Compound & Symmetry & Case & Method & Remark & Result \\
\hline
TaGe2 & P6222 & -1.5% uniaxial strain along [0001] & PBEsol & doubtful & energy relative to the unstrained cell 4.776 meV/atom \\
Na6SbBi & P-6m2 & +2% uniaxial strain along [0001] & PBEsol & - & energy relative to the unstrained cell 1.213 meV/atom; uniaxial stress, positive in tension 0.802 GPa \\